Simulation summary

orthorhombic As2P4Pt3 (Pbca) / HSE06 hybrid DFT / calculated band gap: 1.22 eV
Li4BaTe3 (P4/mmm) / HSEsol / calculated band gap: 2.04 eV
monoclinic LaO4Ta (P2/c) / HSE06 hybrid DFT / calculated band gap: 5.58 eV
monoclinic GeHf2O6 (P2/c) / r2SCAN meta-GGA / calculated band gap: 4.73 eV
cubic Ba2LaO6Ta (Fm-3m) / HSE06 hybrid DFT / calculated band gap: 4.97 eV
monoclinic Br2Pt2Se (C2/c) / HSE06 hybrid DFT / calculated band gap: 1.79 eV
Cs6AuSbTe (P212121) / HSE06 hybrid DFT / calculated band gap: 0.86 eV
monoclinic Li2O6TeTh (P21) / HSE06 hybrid DFT / calculated band gap: 5.08 eV
Ti3W2Mo4C9 (R-3m) / HSE06 hybrid DFT / calculated band gap: 0.00 eV
rhombohedral CuN2Pa (R-3m) / HSE06 hybrid DFT / calculated band gap: 2.74 eV
triclinic O4ScW (P-1) / HSE06 hybrid DFT / calculated band gap: 2.03 eV
tetragonal C4Ta3W (I4/mmm) / r2SCAN meta-GGA / calculated band gap: 0.00 eV
tetragonal BaN4SiW (I-4) / DFT (PBE) / calculated band gap: 2.70 eV
monoclinic Cl6Cu2Zr (C2/m) / HSE06 hybrid DFT / calculated band gap: 3.25 eV
trigonal NaNdSe2 (P-3m1) / HSE06 hybrid DFT (remark: 4f levels left out) / calculated band gap: 2.46 eV
chalcopyrite CaGeN2 / DD-RSH-CAM with spin-orbit coupling / calculated band gap: 4.57 eV